Calculated properties

Compound	Symmetry	Theory	Reflectance at a wavelength of 450 nm [%]	Reflectance at a wavelength of 550 nm [%]	Reflectance at a wavelength of 633 nm [%]	Reflectance at a wavelength of 650 nm [%]
MnIrZn2	Fm-3m	DFT-r2SCAN	60	54	54	54
Ge2Se3	R-3m	r2SCAN+rVV10	41	40	37	36
AlZn3Pd4La2	P-4m2	DFT-r2SCAN	49	59	60	60
Sn6RhSc2	Cmmm	DFT-r2SCAN	56	55	58	58